Computed values

HfZrTiSnO8 in C222, 2 + 2 superlattice by HSEsol → calculated bandgap 4.64 eV
SnBiSbS4, two-dimensional crystal, 2L, θ = 180°, S aligned over a deeper S atom by r2SCAN → calculated bandgap 0.75 eV